{"formula": "monoclinic hafnium(IV) oxide", "case": "Sr substitutional on Hf, charge -1, spin 1/2, about C1 symmetry, nucleus: Hf with 7 O at 1.97 to 2.30 Å, 2.09 Å from the atom with the most spin", "xc": "PBEsol on HSE06 geometries", "remark": "this charge is never the stable one; the isotropic part lacks core polarization", "¹⁷⁷Hf Fermi contact hyperfine interaction [MHz]": -15.4, "¹⁷⁷Hf dipolar HFC A_dip (A∥ = A_iso + 2A_dip) [MHz]": -0.99}